{"formula": "cubic GaAs", "case": "vacancy–B complex (V_Ga–B_Ga), charge -1, spin 1, about Cs symmetry, nucleus: As with 1 B at 2.12 Å and 2 Ga at 2.50 Å, with the most spin", "xc": "PBEsol on HSE06 geometries", "C_Q(⁷⁵As) [MHz]": 28.5, "spin-up minus spin-down electron count in the atom's Voronoi cell [electrons]": 0.293}